Simulation summary

α-cristobalite SiO2(101) terminated by 4.9 non-geminal single silanol groups per nm², reaction O-Si(SiCl3)Cl2* + H2O + H2O → O-Si(SiCl3)Cl(OH)* + HCl + H2O (co-reactant's ligand exchange; following O-H* + Si2Cl6 → O-Si(SiCl3)Cl2* + HCl; the grafted Si is bonded to one O of the surface; SiCl3 = trichlorosilyl), periodic surface cell, 1.63 nm² | HSE06-D3(BJ)//r2SCAN+rVV10 (remark: not checked against measurements) | E_coads of both molecules before reaction, negative = bound -1.15 eV | ΔE_rxn from the separated reactants to the separated products 0.14 eV | ΔE_rxn from the separated reactants to the separated products, at the most favourable site found -0.22 eV | reaction energy ΔE, separated reactants → adsorbed products (before desorption) -0.64 eV | total desorption energy for the two gaseous byproducts 0.79 eV
Si(100)-(2×1), with one H on each dimer atom, etch step (*Ge)2(*GeH)SiF + HF(g) + H2O(g) → (*Ge)(*GeH)SiF2 + *GeH + H2O(g) (HF breaking the Si-Ge back bond, with H2O as the proton's relay; Ge in place of three of the site's Si neighbours), 1.18 nm² cell | RPBE//r2SCAN+rVV10 (remark: not checked against measurements) | total adsorption energy of both molecules before reaction, negative if bound -0.03 eV | ΔE_rxn (separated reactants → separated products) -0.25 eV | reaction energy before product desorption, relative to the separated reactants -0.14 eV | desorption energy (E_des) of the gas-phase product -0.11 eV
β-Si3N4(0001) surface with 6.0 NH2 and 6.0 NH groups per nm², etch step (*N)SiF3 + HF(g) + NH3(g) → *NH + NH3(g) + SiF4(g) (HF breaking the last Si-N back bond, with NH3 as the proton's relay; once the site has reacted with 2 HF; the site also has a dative bond), 1.50 nm^2 surface supercell | HSE06-D3(BJ)//r2SCAN+rVV10 (remark: not checked against measurements; the reference surface relaxed to a lower form) | total adsorption energy of both molecules before reaction, negative if bound -1.24 eV | ΔE_rxn (separated reactants → separated products) -0.46 eV | reaction energy before product desorption, relative to the separated reactants -1.80 eV | ΔE_des for both gaseous products 1.34 eV
hydroxylated anatase TiO2(001), with 4.7 terminal OH per nm², etch step *Ti + *OH + HF(g) + H2O(g) → *Ti-F + H2O(g) + H2O(g) (HF turning OH into H2O, with H2O as the proton's relay), 1.28 nm² cell | r2SCAN+rVV10 (remark: not checked against measurements) | total adsorption energy of both molecules before reaction, negative if bound -1.56 eV
hydrogen-passivated Si0.5Ge0.5(100)-2×1 surface with a single H bonded to every dimer atom, etch step (*Ge)(*GeH)(*Si)Si(OH) + H2O(g) + H2O(g) → (*GeH)(*Si)Si(OH)2 + *GeH + H2O(g) (H2O breaking the Si-Ge back bond, with a second H2O as the proton's relay), Si site with initial bond lengths Si–O 1.66 Å, Si–Si 2.36 Å, Si–Ge 2.40 and 2.47 Å, cleavage of the 2.40 Å bond, 1.22 nm² surface cell | RPBE//r2SCAN+rVV10 (remark: not checked against measurements; one random arrangement of the alloy) | total adsorption energy of the two co-adsorbed reactants (negative for exothermic adsorption) -0.21 eV | ΔE (separated reactants → separated products) 0.36 eV | overall reaction energy at the best site identified (reactants and products both separated) 0.33 eV | energy of the adsorbed products relative to the separated reactants 0.39 eV | desorption energy of the gas-phase product -0.03 eV
H-covered Ge(111) with one adatom bound to each topmost Ge, etch step (*Ge)3GeF + HF(g) + HF(g) → (*Ge)2GeF2 + *GeH + HF(g) (HF breaking the Ge-Ge back bond, with a second HF as the proton's relay), supercell cross-section 1.25 nm² | rev-vdW-DF2//r2SCAN+rVV10 (remark: not checked against measurements) | total adsorption energy of the two co-adsorbed reactants (negative for exothermic adsorption) -0.86 eV | ΔE (separated reactants → separated products) 0.35 eV | energy of the adsorbed products relative to the separated reactants -0.03 eV | desorption energy of the gas-phase product 0.38 eV